DFT results

1. cubic strontium ferrate(IV), neutral Fe<sub>Sr</sub> center, 35-atom simulation cell, with respect to the elemental phases: HSE06 hybrid DFT (remark: doubtful: it includes the strain energy of another functional's geometry) defect formation enthalpy ΔH<sub>f</sub> 4.33 eV
2. CaCu<sub>4</sub>P<sub>2</sub> (space group R-3m, no. 166), O<sub>P</sub> center, sublattice concentration 1/8: MS-PBEl density of electronic states g(E) within roughly 0.4 eV on either side of the Fermi level 0.203 states/eV per atom
3. PbMnBr<sub>4</sub> (space group P2/m, no. 10), sheet, 1-layer slab: r2SCAN+D3(BJ) heat of formation -1.26 eV atom⁻¹
4. 4Hc-tantalum diselenide, Sn<sub>Se</sub> center (site 1 of 4), sublattice concentration 1/24: HSE06+D3(BJ) density of electronic states g(E) within roughly 0.4 eV on either side of the Fermi level 0.452 states/eV per atom
5. SrTiPd<sub>6</sub> (space group P4/mmm, no. 123): TM density of electronic states g(E) within roughly 0.4 eV on either side of the Fermi level 0.619 states/eV per atom
6. Zr<sub>2</sub>PdAl<sub>3</sub> (space group P6<sub>3</sub>/mmc, no. 194), (10-10) facet, 9.2 Å thin film: HSE06 hybrid DFT work function 3.73 eV
7. NaH<sub>3</sub>N<sub>2</sub>C<sub>2</sub>O<sub>3</sub> (space group P2<sub>1</sub>/m, no. 11), P<sub>O</sub> center (site 1 of 3), sublattice concentration 1/12: HSE06 hybrid DFT substitutional energy 3.75 eV
8. RuRh<sub>8</sub>, (100) film, slab thickness ca. 8 Å, Miller indices {110} in the underlying cubic lattice, Co substitution at the outermost Rh positions: DFT (PBEsol) computed energy band gap 0.00 eV